crystal & symmetry & functional & permittivity at 633 nm (ε1) & permittivity at 633 nm (ε2) \\
\hline
monoclinic La$_{4}$RhPTe$_{2}$ & No. 10 & r²SCAN+rVV10 & 11 & 7.6 \\
monoclinic Ca$_{2}$GaN & No. 11 & r2SCAN & 3.2 & 3.8 \\
orthorhombic Hf$_{3}$NbGa$_{2}$ & No. 65 & r2SCAN & 5.1 & 22 \\
hexagonal YbCu5 & P6/mmm & r2SCAN & -11 & 9.8 \\
tetragonal CaPd$_{8}$ & No. 139 & r2SCAN & -9.7 & 18 \\
Mn9Co7 & Pm-3m & r2SCAN & 6.7 & 19 \\
BaIrAl9 & P63/mmc & r2SCAN & -3.0 & 31 \\
YSc2In9 & P4/mmm & r2SCAN & -17 & 29 \\
monoclinic Mg$_{2}$Al$_{3}$Si$_{2}$ & No. 12 & r2SCAN & -20 & 38 \\
tetragonal Mo$_{4}$Ir$_{5}$Zn & No. 123 & r2SCAN & 1.4 & 36 \\
rhombohedral La$_{3}$Ir$_{7}$Ge$_{2}$ & No. 166 & r2SCAN & -3.5 & 32 \\
hexagonal Ti$_{4}$AuAlC$_{2}$ & No. 187 & r2SCAN & 3.8 & 15 \\